Q: What does a mean-field microkinetic model on optB88-vdW//rev-vdW-DF2 (worse than guessing on published processes) give for thermal ALD of TiSi2 on Si-terminated C49-TiSi2(021) (axes a < c < b) from TiF4, then Si2H6 (doses: 10 Pa for 2 s then 100 Pa for 10 s, with 5 s purges) (remark: this model missed its lab check; some by-products' volatility is assumed; self-limited growth)?
A: The net areal density of Si atoms added per cycle at 200 °C is 7.8 atoms/nm² and the net areal density of Ti atoms added per cycle at 200 °C is 3.9 atoms/nm².